| compound | symmetry | system | functional | result |
|---|---|---|---|---|
| Zr$_5$Ga$_3$O | P6$_3$/mcm | point defect Pb$_{Zr}$ (17-fold site), substitution level 1/20 | r2SCAN | density of states within about 0.4 eV of the Fermi level 0.561 states/eV per atom |
| ScZrPd$_4$Ga$_2$ | P$\bar{6}$m2 | point defect Ag$_{Pd}$ (next to 3 Ga, 4 Pd, 3 Sc and 1 Zr), substitution level 1/16 | mBEEF | density of states within about 0.4 eV of the Fermi level 0.529 states/eV per atom |
| CoNi$_4$Cu$_2$ | C2/m | - | PBEsol | formation energy 0.04 eV per atom |
| In$_5$Te$_2$SeS$_2$ | R$\bar{3}$m | - | PET-OMAD-S (machine-learned potential) | shear modulus (Hill average) 18.03 GPa; Young's modulus (Hill average) 48.51 GPa; elastic constant C11 77.30 GPa; elastic constant C12 42.24 GPa; elastic constant C13 41.96 GPa; elastic constant C33 64.70 GPa |
| SnGe$_2$Se$_2$Te | Cmc2$_1$ | (110) facet, film thickness 11.4 Å | LDA | calculated smallest direct gap 1.010 eV |
| ordered ZnSe$_{0.125}$Te$_{0.875}$ | P3m1 | - | HSE06 | calculated widest gap near the Fermi level 1.681 eV; calculated gap between filled and empty levels 1.681 eV |
| Mg$_2$SiO$_4$ | P$\bar{3}$m1 | point defect B$_{Si}$, substitution level 1/6 | PBEsol | net spin moment of the cell 1 μB; largest spin moment on one atom 0.226 μB |
| tetragonal double perovskite Cs$_2$AgAuCl$_6$ | - | (100) facet, film thickness 7.2 Å | PBEsol | calculated smallest direct gap 1.463 eV |